Computed values

r2SCAN+U run on tetragonal Cu₂SiO₄ (space group I4₁/amd) finished: total magnetic moment per atom = 0.00 Bohr magnetons per atom
r2SCAN run on triclinic KAsP₂O₇ (space group P1̄) finished: density = 3.21 g/cm3, ΔE vs. competing phases = 14 meV atom⁻¹, cohesive energy (E_coh) = 4.88 eV per atom